Calculated properties

Task: estimate the r2SCAN result for an O atom (bonded to 2 In and 1 Ga; 2.71 Å from the defect) at an O vacancy holding two H (charge 0; as two H on metals; the missing O was bonded to 2 Ga and 1 Zn; nearest metals Ga at 1.7 Å, Ga at 1.9 Å, Zn at 2.0 Å, Zn at 3.8 Å and In at 3.9 Å) in amorphous InGaZnO4 (remark: such values missed their lab check; a learned potential made the glass).
Answer: quadrupole coupling C_Q of ¹⁷O 4.16 MHz and field-gradient asymmetry η 0.32